1. Mg at the Σ13 (510) symmetric tilt grain boundary about [001] in fcc Cu, one segregated atom for every 0.98 nm² of boundary: RPBE (remark: the same calculation in r2SCAN missed its lab check) segregation energy from a substitutional site in bulk Cu (negative if bound) (most stable site) -0.88 eV